Simulation summary

Within r2SCAN meta-GGA, CsMoF4 [P-62m, #189] is found to have a volume of 19.4 A^3/atom.